DFT results

We ran r²SCAN+rVV10 with HSE06 band edges on Ge(100) deposited on Al₄C₃(0001) and found that its barrier height for holes going from Ge to Al₄C₃ is 1.30 eV and its barrier height for electrons going from Al₄C₃ to Ge is -0.174 eV. We ran r²SCAN+rVV10 with HSE06 band edges on CaTiO₃(010) deposited on LiBr(100) and found that its barrier height for holes going from CaTiO₃ to LiBr is -0.891 eV and its barrier height for electrons going from LiBr to CaTiO₃ is -3.10 eV. When PbTe(110) deposited on tetragonal ZrO₂(100), fit 2 is calculated with r²SCAN+rVV10 with HSE06 band edges, the barrier height for holes going from PbTe to ZrO₂ is 3.32 eV and the barrier height for electrons going from ZrO₂ to PbTe is -1.99 eV. When PtAs₂(100) deposited on Ba₂SnO₄(001) is calculated with r²SCAN+rVV10 with HSE06 band edges, the barrier height for holes going from PtAs₂ to Ba₂SnO₄ is 3.54 eV and the barrier height for electrons going from Ba₂SnO₄ to PtAs₂ is -0.170 eV. When PbS(100) deposited on InGaAs₂(001) [zincblende (100)] is calculated with r²SCAN+rVV10 with HSE06 band edges, the barrier height for holes going from PbS to InGaAs₂ is -0.159 eV and the barrier height for electrons going from InGaAs₂ to PbS is -0.274 eV. We ran r²SCAN+rVV10 with HSE06 band edges on Cu₃VSe₄(110) deposited on Bi₂MoO₆(100) and found that its barrier height for holes going from Cu₃VSe₄ to Bi₂MoO₆ is 2.14 eV and its barrier height for electrons going from Bi₂MoO₆ to Cu₃VSe₄ is 0.796 eV. We ran r²SCAN+rVV10 with HSE06 band edges on P2/c ScTaO4(010) on P2/c MgWO4(010) and found that its barrier height for holes going from ScTaO₄ to MgWO₄ is 0.435 eV and its barrier height for electrons going from MgWO₄ to ScTaO₄ is 1.41 eV. We ran r²SCAN+rVV10 with HSE06 band edges on I4/mmm XeF2(101) on P42/mnm MgF2(100), fit 2 and found that its barrier height for holes going from XeF₂ to MgF₂ is 1.92 eV and its barrier height for electrons going from MgF₂ to XeF₂ is -3.83 eV. We ran r²SCAN+rVV10 with HSE06 band edges on MgBr₂(0001) deposited on Si₃Ge(210) [diamond structure (310)] and found that its barrier height for holes going from MgBr₂ to Si₃Ge is -3.05 eV and its barrier height for electrons going from Si₃Ge to MgBr₂ is 1.58 eV. We ran r²SCAN+rVV10 with HSE06 band edges on WS₂(0001) deposited on NaInSe₂(11-20) and found that its barrier height for holes going from WS₂ to NaInSe₂ is 0.270 eV and its barrier height for electrons going from NaInSe₂ to WS₂ is -0.00769 eV. When BeTe(110) deposited on SrHfO₃(010), fit 3 is calculated with r²SCAN+rVV10 with HSE06 band edges, the barrier height for holes going from BeTe to SrHfO₃ is 3.70 eV and the barrier height for electrons going from SrHfO₃ to BeTe is 0.338 eV. We ran r²SCAN+rVV10 with HSE06 band edges on R-3c TeO3(01-12) on Fm-3m HfO2(110) and found that its barrier height for holes going from TeO₃ to HfO₂ is -1.74 eV and its barrier height for electrons going from HfO₂ to TeO₃ is -4.03 eV. When NdSF(001) deposited on Si(100) is calculated with r²SCAN+rVV10 with HSE06 band edges (remark: 4f levels left out), the barrier height for holes going from NdSF to Si is -1.76 eV and the barrier height for electrons going from Si to NdSF is -0.820 eV. When P21/c ZrO2(11-1) on P21/c HfO2(11-1) is calculated with r²SCAN+rVV10 with HSE06 band edges, the barrier height for holes going from ZrO₂ to HfO₂ is -0.201 eV and the barrier height for electrons going from HfO₂ to ZrO₂ is -0.665 eV. We ran r²SCAN+rVV10 with HSE06 band edges on KNdTe₂(10-11) deposited on rhombohedral InSe(0001), fit 2 (remark: 4f levels left out) and found that its barrier height for holes going from KNdTe₂ to InSe is 0.800 eV and its barrier height for electrons going from InSe to KNdTe₂ is 1.27 eV. When ZnAl₂S₄(110) deposited on cubic CdS(110) is calculated with r²SCAN+rVV10 with HSE06 band edges, the barrier height for holes going from ZnAl₂S₄ to CdS is -0.377 eV and the barrier height for electrons going from CdS to ZnAl₂S₄ is 0.926 eV.